Calculations on Li4SiGeO6 (space group Cm) (+1.2% uniaxial strain along [001]) with PBEsol yield an average electron effective mass of 0.57 m0. With LAK, we obtain for BiSb3Se6 (space group R3m) (remark: doubtful: the gap is so narrow that the bands may be inverted) an average electron effective mass of 0.12 m0. With PBE, we obtain for ordered K0.5Li0.5TaO3 (space group Pmm2, orthorhombic) an average electron effective mass of 0.48 m0. Calculations on elpasolite (AlNaK2F6) (+0.75% biaxial strain in the (111) plane) with PBE+D3 yield an average electron effective mass of 0.54 m0. With PBE, we obtain for HgZnS2 (space group P2) (+2.4% uniaxial strain along [001]) an average electron effective mass of 0.12 m0. With PBEsol, we obtain for MgAg2C2O6 (space group R-3, rhombohedral) an average electron effective mass of 0.59 m0. Calculations on ordered Cd0.75Zn0.25Se (space group Cm, monoclinic) (+2% biaxial strain in the (010) plane, other dimensions held) with PBEsol yield an average electron effective mass of 0.05 m0. With PBEsol, we obtain for Rb4GeS4 (space group P-43m, cubic) (-4.5% biaxial strain in the (001) plane, other dimensions held) an average electron effective mass of 0.47 m0. Calculations on Pb3F5Br (space group Cmc2_1, orthorhombic) (at 4.5 GPa) with PBEsol (remark: doubtful) yield an average electron effective mass of 0.83 m0. Calculations on CdZn3O4 (space group Amm2) with r2SCAN yield an average electron effective mass of 0.15 m0. Calculations on 2H-GaCuO2 (space group P6_3/mmc, hexagonal) (+2% biaxial strain in the (0001) plane) with r2SCAN+D3(BJ) yield an average electron effective mass of 0.49 m0. Calculations on a free-standing 2D crystal of BaBrI with PBE+D3(BJ) yield an average electron effective mass of 0.88 m0. With r2SCAN+D3(BJ), we obtain for Na2BaS2 (space group P-3m1, trigonal) an average electron effective mass of 0.66 m0. With PBEsol, we obtain for InSc2Y3N6 (space group Pm, monoclinic) (+1.8% shear strain between [100] and [010]) an average electron effective mass of 0.24 m0. Calculations on ordered Ba0.5Sr0.5ZrO3 (space group Pmm2, orthorhombic) (+3% uniaxial strain along [001]) with LDA yield an average electron effective mass of 0.58 m0. With PBEsol, we obtain for chalcopyrite NaPN2 an average electron effective mass of 0.88 m0. With PBEsol, we obtain for ordered In0.4Al0.6P0.4As0.6 (space group R3m, rhombohedral) an average electron effective mass of 0.09 m0. With PBEsol, we obtain for HfZrO4 (space group Cmmm) (+1.5% biaxial strain in the (001) plane) (remark: doubtful) an average electron effective mass of 0.85 m0. With PBE, we obtain for BaAlSiH (space group P3m1) (+1% biaxial strain in the (0001) plane) an average electron effective mass of 0.28 m0. Calculations on Al5P2As3 (space group R3m) with LDA yield an average electron effective mass of 0.31 m0. Calculations on Ge4SSe2Te (space group Pm) with SCAN (remark: doubtful) yield an average electron effective mass of 0.29 m0. With PBE, we obtain for YScInN3 (space group P3m1) an average electron effective mass of 0.48 m0. Calculations on CaPb2I6 (space group P3m1, trigonal) with r2SCAN+D3(BJ) yield an average electron effective mass of 0.37 m0. Calculations on Zr2YKO6 (space group P4/mmm, tetragonal) with TPSS yield an average electron effective mass of 0.52 m0.